DFT results

[B3LYP-D4/C-PCM] the first intermediate in the aqueous cleavage of the Si-N bond of Si(OSiH3)2(NH2)-NHSiH3 (a cluster model of silicon oxynitride) by HF with H3O⁺, 3 further explicit waters, etchant at 1 mol/L, its parts already together, associative path; at this point: adduct: Si-N distance (bond to the leaving group) = 1.739 Å, Si-F distance (new bond) = 1.752 Å, angle between the new bond and the bond to the leaving group = 90 degrees
[B3LYP-D4/C-PCM] the first intermediate in the aqueous cleavage of the Si-N bond of Si(OH)3-NHSiH3 (a cluster model of silicon nitride) by OH⁻ with N(CH3)4⁺, 3 further explicit waters, etchant at 1 mol/L, its parts already together, associative path; at this point: adduct: Si-N distance (bond to the leaving group) = 1.744 Å
[B3LYP-D4/C-PCM] the third transition state in the aqueous cleavage of the Si-N bond of Si(OH)3-NHSiH3 (a cluster model of silicon nitride) by water (helped by H3PO4), 3 further explicit waters, etchant at 1 mol/L, associative path; at this point: Si-N breaks: Si-N distance (bond to the leaving group) = 2.608 Å, magnitude of the imaginary frequency = 73 cm-1
[B3LYP-D4/C-PCM] second transition state in the aqueous cleavage of the Si-N bond of Si(OH)3-NH2 (a cluster model of silicon nitride) by HF with H3O⁺, 3 further explicit waters, etchant at 1 mol/L, its parts already together, associative path; at this point: Si-N breaks and H transfer: Si-N distance (bond to the leaving group) = 2.880 Å, magnitude of the imaginary frequency = 61 cm-1
[B3LYP-D4/C-PCM] the third transition state in the aqueous cleavage of the Si-N bond of Si(OH)3-NH2 (a cluster model of silicon nitride) by F⁻, 4 further explicit waters, etchant at 1 mol/L, associative path; at this point: H transfer: Si-N distance (bond to the leaving group) = 2.000 Å, magnitude of the imaginary frequency = 651 cm-1
[B3LYP-D4/C-PCM] TS2 of the aqueous Si(OH)3-NHSi(CH3)3 + H2O reaction (Si–N cleavage, cluster model of SiCN), 3 further explicit waters, in pure water, associative path; at this point: Si-N breaks: Si-N distance (bond to the leaving group) = 2.752 Å, magnitude of the imaginary frequency = 59 cm-1
[B3LYP-D4/C-PCM] TS3 for Si–N cleavage in Si(NH2)F2-N(SiH3)2 (Si3N4 cluster model) by OH⁻ in water, 3 further explicit waters, etchant at 1 mol/L, associative path; at this point: Si-O forms and H transfer: Si-N distance (bond to the leaving group) = 1.758 Å, magnitude of the imaginary frequency = 79 cm-1, Si-O distance (forming bond) = 2.818 Å, angle between the forming bond and the bond to the leaving group = 175 degrees
[B3LYP-D4/C-PCM] first saddle point on the pathway for aqueous-phase Si–N cleavage by HF in a Si(OH)3–NH2 cluster representing silicon nitride, 3 further explicit waters, etchant at 1 mol/L, associative path; at this point: Si-F forms: Si-N distance (bond to the leaving group) = 1.861 Å, magnitude of the imaginary frequency = 92 cm-1, Si-F distance (forming bond) = 2.470 Å, angle between the forming bond and the bond to the leaving group = 180 degrees
[B3LYP-D4/C-PCM] INT2 for aqueous H3PO4-assisted Si–N hydrolysis of the Si3N4 model cluster Si(NH2)2F-NH2, 3 further explicit waters, etchant at 1 mol/L, associative path; at this point: adduct: Si-N distance (bond to the leaving group) = 1.696 Å, Si-O distance (new bond) = 1.895 Å, angle between the new bond and the bond to the leaving group = 89 degrees
[B3LYP-D4/C-PCM] aqueous Si(NH2)2-NH in the ring Si(NH2)2NH(SiH2NH)3, before the bond indicated by the dash is attacked: Si-N distance (bond to the leaving group) = 1.729 Å
[B3LYP-D4/C-PCM] third transition state in the aqueous cleavage of the Si-N bond of Si(OSi(OH)3)(OH)2-NHSiH3 (a cluster model of nitride with silica on it) by water, 3 further explicit waters, in pure water, associative path; at this point: Si-N breaks: Si-N distance (bond to the leaving group) = 2.490 Å, magnitude of the imaginary frequency = 170 cm-1
[B3LYP-D4/C-PCM] first transition state in the aqueous cleavage of the Si-N bond of SiF-NH at a corner of the cage Si4(NH)6, whose other corners bear H (a cluster model of silicon nitride) by OH⁻, 3 further explicit waters, etchant at 1 mol/L, associative path; at this point: Si-O forms: Si-N distance (bond to the leaving group) = 1.747 Å, magnitude of the imaginary frequency = 149 cm-1, Si-O distance (forming bond) = 2.537 Å, angle between the forming bond and the bond to the leaving group = 77 degrees